{"formula": "dissociation of adsorbed CH4 into adsorbed CH3 and H on Ru(10-11)", "xc": "non-spin-polarized r2SCAN+rVV10//rev-vdW-DF2", "remark": "the same calculation in rev-vdW-DF2 missed its lab check; these minima needn't be the lowest", "forward reaction barrier relative to the local minimum directly before the TS [eV]": 0.576, "intrinsic reverse barrier from the local minimum adjoining the transition state on the product side [eV]": 1.325}
{"formula": "reaction Al(C2H5)* + H* → Al* + C2H6* on NiAl(110)", "xc": "non-spin-polarized r2SCAN+rVV10//rev-vdW-DF2 in VASP", "remark": "the same calculation in rev-vdW-DF2 missed its lab check; these minima needn't be the lowest", "forward reaction barrier relative to the local minimum directly before the TS [eV]": 1.690, "intrinsic reverse barrier from the local minimum adjoining the transition state on the product side [eV]": 0.988}
{"formula": "surface reaction BCl(ads) → B(ads) + Cl(ads) on Ir(111)", "xc": "non-spin-polarized r2SCAN+rVV10//rev-vdW-DF2", "remark": "the same calculation in rev-vdW-DF2 missed its lab check; these minima needn't be the lowest", "forward reaction barrier relative to the local minimum directly before the TS [eV]": 1.200, "intrinsic reverse barrier from the local minimum adjoining the transition state on the product side [eV]": 0.495}
{"formula": "the reaction CH3N* → CH3* + N* on W(110)", "xc": "non-spin-polarized r2SCAN+rVV10//rev-vdW-DF2 in VASP", "remark": "the same calculation in rev-vdW-DF2 missed its lab check; these minima needn't be the lowest", "forward reaction barrier relative to the local minimum directly before the TS [eV]": 1.666, "intrinsic reverse barrier from the local minimum adjoining the transition state on the product side [eV]": 2.196}
{"formula": "reaction CH2NH2* → CH2NH* + H* on β-Mo2N(001)", "xc": "non-spin-polarized r2SCAN+rVV10//rev-vdW-DF2 in VASP", "remark": "the same calculation in rev-vdW-DF2 missed its lab check; these minima needn't be the lowest", "forward reaction barrier relative to the local minimum directly before the TS [eV]": 1.119, "intrinsic reverse barrier from the local minimum adjoining the transition state on the product side [eV]": 0.986}
{"formula": "the reaction cyclo[CH(SiH3)CHCHCHCH]* → (Cp)* + SiH3* on CsCl-type RuSi(110)", "xc": "non-spin-polarized r2SCAN+rVV10//rev-vdW-DF2 in VASP", "remark": "the same calculation in rev-vdW-DF2 missed its lab check; these minima needn't be the lowest", "forward reaction barrier relative to the local minimum directly before the TS [eV]": 1.050, "intrinsic reverse barrier from the local minimum adjoining the transition state on the product side [eV]": 0.264}
{"formula": "reaction SiH2OCH(CH3)2* → SiHOCH(CH3)2* + H* on C49-TiSi2(021)", "xc": "non-spin-polarized r2SCAN+rVV10//rev-vdW-DF2 in VASP", "remark": "the same calculation in rev-vdW-DF2 missed its lab check; these minima needn't be the lowest", "forward reaction barrier relative to the local minimum directly before the TS [eV]": 0.539, "intrinsic reverse barrier from the local minimum adjoining the transition state on the product side [eV]": 0.052}
{"formula": "dissociation of adsorbed MoBr2 into adsorbed MoBr and Br on Mo(110)", "xc": "non-spin-polarized r2SCAN+rVV10//rev-vdW-DF2 in VASP", "remark": "the same calculation in rev-vdW-DF2 missed its lab check; these minima needn't be the lowest", "forward reaction barrier relative to the local minimum directly before the TS [eV]": 0.240, "intrinsic reverse barrier from the local minimum adjoining the transition state on the product side [eV]": 0.398}
{"formula": "reaction CH4* → CH3* + H* on tetragonal WSi2(112)", "xc": "non-spin-polarized r2SCAN+rVV10//rev-vdW-DF2", "remark": "the same calculation in rev-vdW-DF2 missed its lab check; these minima needn't be the lowest", "forward reaction barrier relative to the local minimum directly before the TS [eV]": 1.401, "intrinsic reverse barrier from the local minimum adjoining the transition state on the product side [eV]": 1.806}
{"formula": "reaction Ti(CH3)Cl3* → Ti(CH2)Cl3* + H* on γ-TiAl(110)", "xc": "non-spin-polarized r2SCAN+rVV10//rev-vdW-DF2", "remark": "the same calculation in rev-vdW-DF2 missed its lab check; these minima needn't be the lowest", "forward reaction barrier relative to the local minimum directly before the TS [eV]": 1.469, "intrinsic reverse barrier from the local minimum adjoining the transition state on the product side [eV]": 0.830}
{"formula": "reaction cyclo[CH2CH2CH2CH2CH]* → cyclo[CH2CH2CH2CHCH]* + H* on NiSi(111)", "xc": "non-spin-polarized r2SCAN+rVV10//rev-vdW-DF2", "remark": "the same calculation in rev-vdW-DF2 missed its lab check; these minima needn't be the lowest", "forward reaction barrier relative to the local minimum directly before the TS [eV]": 1.345, "intrinsic reverse barrier from the local minimum adjoining the transition state on the product side [eV]": 0.197}
{"formula": "reaction Al(MeCp)(CH3)2* → Al(CH3)2* + (MeCp)* on Al3Sc(111)", "xc": "non-spin-polarized r2SCAN+rVV10//rev-vdW-DF2 in VASP", "remark": "the same calculation in rev-vdW-DF2 missed its lab check; these minima needn't be the lowest", "forward reaction barrier relative to the local minimum directly before the TS [eV]": 0.076, "intrinsic reverse barrier from the local minimum adjoining the transition state on the product side [eV]": 0.878}
{"formula": "reaction MoO2Cl2* + Si* → MoO2Cl* + SiCl* on tetragonal MoSi2(110)", "xc": "non-spin-polarized r2SCAN+rVV10//rev-vdW-DF2", "remark": "the same calculation in rev-vdW-DF2 missed its lab check; these minima needn't be the lowest", "forward reaction barrier relative to the local minimum directly before the TS [eV]": 0.272, "intrinsic reverse barrier from the local minimum adjoining the transition state on the product side [eV]": 0.025}
{"formula": "dissociation of adsorbed CH2OH into adsorbed HCHO and H on Cu(111)", "xc": "non-spin-polarized r2SCAN+rVV10//rev-vdW-DF2", "remark": "the same calculation in rev-vdW-DF2 missed its lab check; these minima needn't be the lowest", "forward reaction barrier relative to the local minimum directly before the TS [eV]": 1.037, "intrinsic reverse barrier from the local minimum adjoining the transition state on the product side [eV]": 1.039}
{"formula": "SiF3I* → SiF3* + I* on CoSi(100)", "xc": "non-spin-polarized r2SCAN+rVV10//rev-vdW-DF2 in VASP", "remark": "the same calculation in rev-vdW-DF2 missed its lab check; these minima needn't be the lowest", "forward reaction barrier relative to the local minimum directly before the TS [eV]": 0.224, "intrinsic reverse barrier from the local minimum adjoining the transition state on the product side [eV]": 0.925}
{"formula": "the reaction cyclo[CCHCHCHCHCH]* → cyclo[CCCHCHCHCH]* + H* on Al3Ti(110)", "xc": "non-spin-polarized r2SCAN+rVV10//rev-vdW-DF2", "remark": "the same calculation in rev-vdW-DF2 missed its lab check; these minima needn't be the lowest", "forward reaction barrier relative to the local minimum directly before the TS [eV]": 0.907, "intrinsic reverse barrier from the local minimum adjoining the transition state on the product side [eV]": 0.602}
{"formula": "SiHCl2* → SiCl2* + H* on NbSi2(10-12)", "xc": "non-spin-polarized r2SCAN+rVV10//rev-vdW-DF2", "remark": "the same calculation in rev-vdW-DF2 missed its lab check; these minima needn't be the lowest", "forward reaction barrier relative to the local minimum directly before the TS [eV]": 0.302, "intrinsic reverse barrier from the local minimum adjoining the transition state on the product side [eV]": 0.287}
{"formula": "reaction cyclo[CH2CH2CH2CH2CH]* → cyclo[CH2CH2CH2CHCH]* + H* on ZrSi2(021)", "xc": "non-spin-polarized r2SCAN+rVV10//rev-vdW-DF2 in VASP", "remark": "the same calculation in rev-vdW-DF2 missed its lab check; these minima needn't be the lowest", "forward reaction barrier relative to the local minimum directly before the TS [eV]": 1.389, "intrinsic reverse barrier from the local minimum adjoining the transition state on the product side [eV]": 0.415}
{"formula": "reaction OH* → H* + O* on ε-TaN(10-11)", "xc": "non-spin-polarized r2SCAN+rVV10//rev-vdW-DF2 in VASP", "remark": "the same calculation in rev-vdW-DF2 missed its lab check; these minima needn't be the lowest", "forward reaction barrier relative to the local minimum directly before the TS [eV]": 0.738, "intrinsic reverse barrier from the local minimum adjoining the transition state on the product side [eV]": 0.830}
{"formula": "CH3O* → CH3* + O* on NiSi2(111)", "xc": "non-spin-polarized r2SCAN+rVV10//rev-vdW-DF2", "remark": "the same calculation in rev-vdW-DF2 missed its lab check; these minima needn't be the lowest", "forward reaction barrier relative to the local minimum directly before the TS [eV]": 2.483, "intrinsic reverse barrier from the local minimum adjoining the transition state on the product side [eV]": 2.272}
{"formula": "reaction cyclo[CH(SiI3)CHCHCHCH]* → cyclo[CH(SiI2)CHCHCHCH]* + I* on IrSi(011)", "xc": "non-spin-polarized r2SCAN+rVV10//rev-vdW-DF2", "remark": "the same calculation in rev-vdW-DF2 missed its lab check; these minima needn't be the lowest", "forward reaction barrier relative to the local minimum directly before the TS [eV]": 0.840, "intrinsic reverse barrier from the local minimum adjoining the transition state on the product side [eV]": 0.223}
{"formula": "breakup of surface-bound CHNH2 into adsorbed NH2 and CH fragments on the (110) face of Mo3Si", "xc": "non-spin-polarized r2SCAN+rVV10//rev-vdW-DF2 in VASP", "remark": "the same calculation in rev-vdW-DF2 missed its lab check; these minima needn't be the lowest", "forward reaction barrier relative to the local minimum directly before the TS [eV]": 0.199, "intrinsic reverse barrier from the local minimum adjoining the transition state on the product side [eV]": 1.650}
{"formula": "the reaction CNH2* → NH2* + C* on Al3Ta(110)", "xc": "non-spin-polarized r2SCAN+rVV10//rev-vdW-DF2 in VASP", "remark": "the same calculation in rev-vdW-DF2 missed its lab check; these minima needn't be the lowest", "forward reaction barrier relative to the local minimum directly before the TS [eV]": 0.783, "intrinsic reverse barrier from the local minimum adjoining the transition state on the product side [eV]": 2.071}
{"formula": "the reaction SiHCl* → SiH* + Cl* on MnP-type RhSi(011)", "xc": "non-spin-polarized r2SCAN+rVV10//rev-vdW-DF2 in VASP", "remark": "the same calculation in rev-vdW-DF2 missed its lab check; these minima needn't be the lowest", "forward reaction barrier relative to the local minimum directly before the TS [eV]": 0.346, "intrinsic reverse barrier from the local minimum adjoining the transition state on the product side [eV]": 0.483}